{"compound": "AgGa2Al", "space_group": "R3m", "method": "r²SCAN", "mean Bader basin volume V_Bader of Ag [Å³]": 18.0, "mean Bader basin volume V_Bader of Ga [Å³]": 18.3, "mean Bader basin volume V_Bader of Al [Å³]": 13.0}
{"compound": "trigonal PbMgCoF6 (lead magnesium cobalt fluoride)", "space_group": "P-31c, trigonal", "method": "r²SCAN+U", "formation energy per atom [eV/atom]": -2.90}
{"compound": "tetragonal CrO(PO4)", "space_group": "P4/n, tetragonal", "method": "r²SCAN+U+rVV10", "conduction-band effective mass parallel to the ab plane [m0]": 2.4, "electron m* (∥ c) [m0]": 15}
{"compound": "triclinic Mg-In-Bi compound Mg2In2Bi3", "space_group": "P-1, triclinic", "method": "r²SCAN+rVV10", "5s orbital population per In atom (occupied states)": 1.4, "EF-referenced center of mass of the occupied In 5s partial DOS [eV]": -4.92, "5p orbital population per In atom (occupied states)": 1.8, "6s orbital population per Bi atom (occupied states)": 1.8, "EF-referenced center of mass of the occupied Bi 6s partial DOS [eV]": -10.98, "6p orbital population per Bi atom (occupied states)": 3.8}
{"compound": "triclinic C24H28Co2", "space_group": "P-1, triclinic", "method": "r²SCAN+rVV10", "electron DOS effective mass [m0]": 12, "conduction-band effective DOS at room temperature [per cm³]": 9.9e+20, "splitting between the lowest CB and the next like-spin CB [eV]": 0.46, "effective mass of a hole (m*h) [m0]": 22, "hole density-of-states effective mass [m0]": 13, "Nv at room temperature [per cm³]": 1.2e+21}
{"compound": "Sr6MgAg5", "space_group": "Immm", "method": "r²SCAN", "average Sr Bader charge [e]": 1.26, "average Mg Bader charge [e]": -0.59, "average Ag Bader charge [e]": -1.39}
{"compound": "rhombohedral Ca-Au-Al compound Ca2Au6Al3", "space_group": "R-3c, rhombohedral", "method": "r²SCAN", "electric field gradient Vzz at Ca [×10²¹ V/m²]": 1.05, "asymmetry parameter of the electric field gradient at Ca": 0.00, "absolute value of the nuclear quadrupole coupling constant of calcium [MHz]": 1.03, "frequency of the uppermost Ca NQR line [MHz]": 0.222, "electric field gradient Vzz at Al [×10²¹ V/m²]": 1.92, "asymmetry parameter of the electric field gradient at Al": 0.96}
{"compound": "GeTaTe4", "space_group": "Cmc21", "method": "r²SCAN+rVV10", "density of states at the Fermi level with spin-orbit coupling [per eV per atom]": 0.47}
{"compound": "monoclinic RbCaCdCl5 (rubidium calcium cadmium chloride)", "space_group": "C2/c, monoclinic", "method": "r²SCAN+rVV10 shifted to the HSE06 gap", "zero-frequency electronic refractive index": 1.64, "ε_inf": 2.70, "refractive index n (λ = 589 nm)": 1.67, "birefringence Δn at long wavelengths": 0.029, "Δn at 589 nm": 0.032, "Abbe number Vd": 41}
{"compound": "orthorhombic Yb-Au-Cd compound YbAuCd", "space_group": "Pnma, orthorhombic", "method": "r²SCAN", "electronic DOS at the Fermi energy [per eV per atom]": 0.72}
{"compound": "orthorhombic Cr3AlB4 (chromium aluminum boride)", "space_group": "Pmmm, orthorhombic", "method": "r²SCAN", "mean Bader basin volume V_Bader of Cr [Å³]": 9.8, "mean Bader basin volume V_Bader of Al [Å³]": 7.0, "mean Bader basin volume V_Bader of B [Å³]": 8.3}
{"compound": "triclinic C24H36N10Ni", "space_group": "P-1, triclinic", "method": "r²SCAN+rVV10", "electric field gradient Vzz at Ni [×10²¹ V/m²]": -13.5, "asymmetry parameter of the electric field gradient at Ni": 0.33, "absolute value of the nuclear quadrupole coupling constant of nickel [MHz]": 52.9, "frequency of the uppermost Ni NQR line [MHz]": 26.9}